Simulation summary

Q: What does RPBE//rev-vdW-DF2 give for the reaction Rh(cyclo[CH2CHCHCHCHCH])(EtCp)* → Rh(EtCp)* + cyclo[CH2CHCHCHCHCH]* on Rh(100) (remark: an adsorbate's ring lies on the surface, and has nearly left its metal; the barrier may be far too high, as the path may not begin at the reactant's lowest pose)?
A: The energy barrier for the surface reaction from the adsorbed initial state is 0.77 eV.

Q: What does r2SCAN+rVV10//rev-vdW-DF2 give for the reaction IrO(hfac)* → IrO* + hfac* on Ir(100) (hfac: hexafluoroacetylacetonate) (remark: the same calculation in rev-vdW-DF2 missed its lab check; the saddle is mainly another motion than the bond's breaking)?
A: The energy barrier for the surface reaction from the adsorbed initial state is 0.52 eV.